{"formula": "LiBi2InTe4", "sg": "R-3m", "xc": "r²SCAN+rVV10", "net magnetic moment [μB per atom]": 0.00}
{"formula": "NbS2Br2", "sg": "C2/m", "xc": "r²SCAN+D4 with independent particles and HSE06's gap", "spread of the onset of absorption between polarisations [eV]": 0.51}
{"formula": "ZrO2", "sg": "Pca21", "experiment": "ZrO2 (phase not stated): electronic permittivity 4.8 (refractive index squared)", "xc": "r²SCAN", "electronic permittivity": 5.04, "lowest optical vibration at Γ [cm⁻¹]": 121, "highest vibration at Γ, with the longitudinal shift [cm⁻¹]": 792}
{"formula": "KPd2As2", "sg": "C2/m", "xc": "r²SCAN", "resistivity at 300 K [μΩ cm]": 47.4}
{"formula": "TiTaRe2", "sg": "Fm-3m", "xc": "r²SCAN", "calculated band gap [eV]": 0.00}
{"formula": "La6Si4I5", "sg": "Amm2", "xc": "a learned potential, which relaxed it where DFT didn't", "volume, as a learned potential alone relaxes it [Å³ per atom]": 32.70, "formation energy, as a learned potential alone relaxes it [eV per atom]": -1.208, "energy above rivals, as a learned potential alone relaxes it [meV per atom]": 65}
{"formula": "LiAlCl4", "sg": "I-4", "xc": "r²SCAN+rVV10", "largest coupling of a longitudinal thickness vibration [%]": 2.2, "largest longitudinal piezoelectric strain coefficient [pC/N]": 9.5, "largest longitudinal piezoelectric stress coefficient [C/m²]": 0.13, "largest transverse coefficient e31,f of a clamped film [C/m²]": 0.13, "largest longitudinal piezoelectric voltage coefficient [mV m/N]": 265.0, "largest harvesting figure e31,f²/ε [GPa]": 0.5}
{"formula": "MgMn2Bi2", "sg": "P-3m1", "xc": "r²SCAN+rVV10", "formation energy [eV per atom]": -0.03}
{"formula": "Li3GaN2", "sg": "Ia-3", "xc": "the Wannier-Mott model (on r²SCAN's masses and permittivity)", "radius of the exciton by the Wannier-Mott model [Å]": 10.8, "binding energy of the exciton by the Wannier-Mott model [eV]": 0.141}
{"formula": "RbHSeO3", "sg": "P-1", "xc": "HSE06 with spin-orbit coupling", "spin splitting at the conduction edge in HSE06 [meV]": 0.000, "band gap with spin-orbit coupling in HSE06 [eV]": 5.79, "spin splitting at the valence edge in HSE06 [meV]": 0.000, "Rashba coefficient of the conduction edge in HSE06 [eV Å]": 0.00, "Rashba coefficient of the valence edge in HSE06 [eV Å]": 0.00, "excess of the least direct gap over the band gap with spin-orbit coupling in HSE06 [eV]": 0.20}
{"formula": "In2TeCl6", "sg": "Fm-3m", "case": "gap: HSE06, wavelength: 589, thickness: 500", "xc": "r²SCAN+rVV10", "calculated Kane energy of the transition across the least direct gap [eV]": 1.26}
{"formula": "SbOCl", "sg": "P21/m", "experiment": "SbOCl (P21/c): formation enthalpy -374 kJ/mol (single crystal, 298 K)", "xc": "r²SCAN+D4", "formation energy [eV per atom]": -1.29}